DFT results

r²SCAN run on tin at the Σ7 (321)[-111] symmetric tilt grain boundary in fcc gold, A = 0.95 nm² per solute (remark: this method missed its lab check) finished: segregation energy from a substitutional site in bulk Au (negative if bound) (most stable site) = -0.48 eV